SrCuMnTe3 (P2_1/m) was studied in hybrid DFT (HSE06), where its total magnetic moment per atom equals 0.69 μ_B/atom. Within optB88-vdW, the (11-20) surface of IrRhCoCu (P3m1) (6.6 Å film) is found to have a total magnetic moment per atom of 0.68 μ_B/atom.